Computed values

bare W(110) slab, bis(cyclopentadienyl)dimethylhafnium adsorbed on a full inhibitor layer of butanethiol (bound by BuSH → C4H9S* + ½ H2; 6.1 per nm²), 1.48 nm² cell / transition-state theory on optB88-vdW//r2SCAN+rVV10 (remark: not checked against measurements; with estimated vibrations) / log10(k_des/s⁻¹) for molecular desorption at 150 °C 12.0
bare Cu(111) slab, triisobutylaluminium adsorbed on a full inhibitor layer of aniline (bound by aniline → C6H6N* + ½ H2; 5.4 per nm²), less one molecule per cell,, 1.48 nm² cell / transition-state theory on r2SCAN+rVV10 (remark: not checked against measurements; with estimated vibrations) / log10(k_des/s⁻¹) for molecular desorption at 150 °C 12.9
amorphous HfO2 with an OH density of 6.7 nm⁻² and an adsorbed O-Ru(cymene)(chd·H)* left by O-H* + Ru(cymene)(chd), H2 adsorbed, 1.19 nm² cell / transition-state theory on HSE06-D3(BJ)//r2SCAN+rVV10 (remark: not checked against measurements; one patch of a glass that a learned potential made) / log10(k_des/s⁻¹) for molecular desorption at 150 °C 12.8 / log10(k_des/s⁻¹) for molecular desorption at 250 °C 12.9 / log10(k_des/s⁻¹) for molecular desorption at 350 °C 13.0 / log10(k_des/s⁻¹) for molecular desorption at 450 °C 13.1
Si(100)-2×1 fully covered by H–Si–Si–NH2 dimers with the same orientation along the row, tricarbonyl(2,3-dimethylbutadiene)ruthenium adsorbed, 1.18 nm² cell / transition-state theory on rev-vdW-DF2//r2SCAN+rVV10 (remark: not checked against measurements) / log10(k_des/s⁻¹) for molecular desorption at 150 °C 12.5
a-Ta2O5 with 4.7 OH nm⁻², bearing O-Ru(C5H5)(CO)2* from O-H* + CpRu(CO)2Et → O-Ru(C5H5)(CO)2* + C2H6, H2 adsorbed, 1.27 nm² cell / transition-state theory on HSE06-D3(BJ)//r2SCAN+rVV10 (remark: not checked against measurements; one patch of a glass that a learned potential made; the slab has a lower form) / log10(k_des/s⁻¹) for molecular desorption at 150 °C 12.9 / log10(k_des/s⁻¹) for molecular desorption at 250 °C 13.0 / log10(k_des/s⁻¹) for molecular desorption at 350 °C 12.9 / log10(k_des/s⁻¹) for molecular desorption at 450 °C 12.9
amorphous MoO3 with 4.1 OH per nm² (a model of molybdenum's native oxide), carrying the product of O-H* + Ru(C6H6)(chd) → O-Ru(C6H6)(chd·H)*, H2 adsorbed, 1.46 nm² cell / transition-state theory on HSE06-D3(BJ)//r2SCAN+rVV10 (remark: not checked against measurements; one patch of a glass that a learned potential made; the precursor's own reaction is doubtful) / log10(k_des/s⁻¹) for molecular desorption at 150 °C 12.8 / log10(k_des/s⁻¹) for molecular desorption at 250 °C 12.9 / log10(k_des/s⁻¹) for molecular desorption at 350 °C 13.0 / log10(k_des/s⁻¹) for molecular desorption at 450 °C 13.1
clean TiN(100) surface, tricarbonyl(trimethylenemethane)ruthenium adsorbed on a full inhibitor layer of octylphosphonic acid (bound by OctPO3H2 → PC8H18O3* + ½ H2; 5.0 per nm²), 1.78 nm² cell / transition-state theory on optB88-vdW//r2SCAN+rVV10 (remark: not checked against measurements; with estimated vibrations) / log10(k_des/s⁻¹) for molecular desorption at 150 °C 12.5
amorphous SiO2 surface with an OH density of 4.1 nm⁻², SiH2I2 adsorbed on a full inhibitor layer of (dimethylamino)trimethylsilane (bound by SiMe3(NMe2) + H* → SiC3H9* + C2H7N; 2.8 per nm²), 1.45 nm² cell / transition-state theory on optB88-vdW//r2SCAN+rVV10 (remark: not checked against measurements; one patch of a glass that a learned potential made; the slab has a lower form; with estimated vibrations) / log10(k_des/s⁻¹) for molecular desorption at 250 °C 12.7